We ran r2SCAN on an O atom (bonded to 1 In and 3 Zn; 3.65 Å from the defect) at an O vacancy (charge +2; the missing O was bonded to 1 In and 3 Zn; nearest metals Zn at 2.1 Å, Zn at 2.1 Å, In at 2.5 Å, Zn at 2.8 Å and In at 3.3 Å) in amorphous InZnO_x (In/Zn = 1/3) (remark: not checked against measurements; a learned potential made the glass; without the cell's charged background, about 0.2 eV higher per unit of positive charge; with the core hole its sign may differ) and found that its initial-state contribution to the O 1s binding energy shift from the average over O atoms in the defect-free film is 0.21 eV and its ΔEB(O 1s, initial state) with respect to the same site in the defect-free cell is 0.00 eV.